First-principles data

Task: estimate the PBEsol + Landauer transport result for the Σ5 (740)/(810)[001] asymmetric tilt grain boundary in fcc Cu (remark: the same calculation in r2SCAN missed its lab check).
Answer: resistance-area product 0.195 fΩ m², average electron reflection coefficient, incident from the (740) grain 19.6 %, average electron reflection coefficient, incident from the (810) grain 16.8 % and G/A (Landauer) 0.9341 ×10¹⁵ S/m²

Q: What does LAK give for B3 Br1 La2 (P-6m2, hexagonal) (crystal structure from r2SCAN)?
A: The ballistic-limit conductance per cross-sectional area, current crossing the (0001) plane is 0.159 ×10¹⁵ S/m², the ballistic-limit conductance per cross-sectional area, current crossing the (10-10) plane is 0.175 ×10¹⁵ S/m², the ballistic-limit conductance per cross-sectional area, current crossing the (11-20) plane is 0.173 ×10¹⁵ S/m² and the ballistic-limit conductance per cross-sectional area, current crossing the (10-11) plane is 0.178 ×10¹⁵ S/m².

Q: What does r2SCAN+rVV10//rev-vdW-DF2 give for the reaction Ir(MeCp)(chd)* → Ir(MeCp)* + chd* on Ir(211) (chd: 1,3-cyclohexadiene) (remark: the same calculation in rev-vdW-DF2 missed its lab check; DFT didn't follow the whole path; an earlier saddle may be higher)?
A: The transition-state energy relative to the adsorbed reactant is 0.49 eV and the TS energy vs. gas-phase reactant is -5.09 eV.

Q: What does r2SCAN ΔSCF on r2SCAN+rVV10 geometries give for a C atom (in C11H25HfN3; bonded to 3 H and N; 3.0 Å above the adsorbate-free surface's top heavy atom; one of 5 alike) of reacted HfCp(NMe2)3 (turned into C11H25HfN3 (with H2 from the slab, on O)) on OH-terminated α-quartz SiO<sub>2</sub>(0001) with 9.7 OH nm⁻² as geminal silanols (surface coverage 0.70 nm⁻²) (remark: not checked against measurements; other products may be lower)?
A: The C 1s BE shift with respect to C attached to 3 H and one N in the free CpHf(NMe2)3 molecule is 1.09 eV, the initial-state contribution to the C 1s core-level shift relative to C bonded to 3 H and N in gas-phase HfCp(NMe2)3 is 1.57 eV and the relaxation contribution to the C 1s XPS chemical shift relative to carbon bonded to 3 H and one N in gas-phase tris(dimethylamido)cyclopentadienylhafnium is -0.48 eV.